DFT results

At the DFT-r2SCAN level, a (0 0 1) slab of CaFe2O4-type CaGa₂O₄ shows an ionization potential of 5.0 eV. According to DFT-r2SCAN, a (0 1 0) slab of CdCuGaS₃ (space group Cm, #8) has an ionization potential of 5.4 eV. At the DFT-r2SCAN level, a (1 0 0) slab of NaCl-type MgSe shows an ionization potential of 5.5 eV. According to DFT-r2SCAN, a (10-12) slab of Ca₂O₃Sr (space group P-3m1, #164) has an ionization potential of 4.0 eV.